When the gas-phase ion-pair formation e⁻ + SnCl(NMe2) → SnCl⁻ + NMe2⁺ (rearranged) + e⁻ is calculated with PBE0-D3(BJ)//ωB97X-D3(BJ) (remark: not checked against measurements), the thermochemical onset at 0 K is 7.18 eV.
We ran B2GP-PLYP-D3(BJ)//ωB97X-D3(BJ) on the gas-phase dissociative electron attachment e⁻ + TiCl3(hmds) → TiCl2(hmds) + Cl⁻ (hmds: bis(trimethylsilyl)amido) (remark: not checked against measurements) and found that its thermochemical onset at 0 K is 0.66 eV.
When the gas-phase dissociative ionization e⁻ + SeCl(OtBu) → SeCl + OtBu⁺ (rearranged) + 2 e⁻ is calculated with r2SCAN-D4//ωB97X-D3(BJ) (remark: not checked against measurements), the thermochemical onset at 0 K is 8.21 eV.
When the gas-phase ion-pair formation e⁻ + BCl2(iPr-amd) → BCl2⁻ + iPr-amd⁺ (rearranged) + e⁻ (iPr-amd: N,N'-diisopropylacetamidinato) is calculated with ωB97M-V//ωB97X-D3(BJ) (remark: not checked against measurements), the thermochemical onset at 0 K is 9.58 eV.
We ran PBE0-D3(BJ)//ωB97X-D3(BJ) on the gas-phase ion-pair formation e⁻ + Mn(OH)(Me-amd) → Mn(OH)⁺ + Me-amd⁻ + e⁻ (Me-amd: N,N'-dimethylacetamidinato) (remark: not checked against measurements) and found that its thermochemical onset at 0 K is 9.61 eV.
When the gas-phase dissociative electron attachment e⁻ + MnCp(CO)2(NCMe) → Mn(CO)2(NCMe) + Cp⁻ (NCMe: acetonitrile) is calculated with B2GP-PLYP-D3(BJ)//ωB97X-D3(BJ) (remark: not checked against measurements; the double hybrid and the other functionals disagree), the thermochemical onset at 0 K is 3.76 eV.
When the capture of a free electron by vapor-phase Cr(CO)₄(NH₃) with dissociation to Cr(CO)₃(NH₃)⁻ + CO is calculated with PBE0-D3(BJ)//ωB97X-D3(BJ) (remark: not checked against measurements; the double hybrid and the other functionals disagree), the thermochemical onset at 0 K is 0.88 eV.
When dissociative electron attachment to gas-phase TeCl(NiPr₂) forming NiPr₂⁻ and TeCl is calculated with B2GP-PLYP-D3(BJ)//ωB97X-D3(BJ) (remark: not checked against measurements), the thermochemical onset at 0 K is 1.32 eV.